First-principles data

With PBEsol on HSE06 geometries, we obtain for iron on the hafnium site in monoclinic HfO2 [#14] (charge +2, spin 3, about C1 symmetry, nucleus: O with 1 Fe at 1.95 Å and 3 Hf at 2.24 to 2.64 Å, 1.95 Å from the atom with the most spin) (remark: a lower, rearranged state exists; not a gapped ground state in this method) a ¹⁷O A_iso of -4.79 MHz, a ¹⁷O dipolar hyperfine coupling T (A∥ = a_iso + 2T) of -2.97 MHz, a ¹⁷O quadrupole coupling constant of -2.59 MHz and a ∫(ρ↑ − ρ↓) dV over the atom's Voronoi cell of 0.193 electrons.

With HSE, we obtain for phosphorus on the oxygen site in low quartz (SiO2) (charge +1, spin 1, about C1 symmetry, nucleus: O with 2 Si at 1.59 to 1.64 Å, 3.09 Å from the atom with the most spin) (remark: the ground state is unsure) a ¹⁷O A_iso of -9.48 MHz, a ¹⁷O dipolar hyperfine coupling T (A∥ = a_iso + 2T) of -3.64 MHz, a ¹⁷O quadrupole coupling constant of -5.22 MHz, a quadrupole asymmetry parameter of 0.02, a ∫(ρ↑ − ρ↓) dV over the atom's Voronoi cell of 0.047 electrons and a site-projected net spin of s character (PAW sphere) of 0.002 electrons.

With HSE, we obtain for interstitial aluminum in alpha-Al2O3 [#167] (charge -2, spin 1/2, about C3 symmetry, nucleus: O with 4 Al at 1.83 to 2.00 Å, 2.75 Å from the atom with the most spin, mean of 3 alike) (remark: the state is in doubt) a ¹⁷O A_iso of -2.48 MHz, a ¹⁷O dipolar hyperfine coupling T (A∥ = a_iso + 2T) of -0.62 MHz, a ¹⁷O quadrupole coupling constant of 3.25 MHz, a quadrupole asymmetry parameter of 0.48, a ∫(ρ↑ − ρ↓) dV over the atom's Voronoi cell of 0.003 electrons and a net p-electron spin within the atom's projector augmented-wave sphere of 0.002 electrons.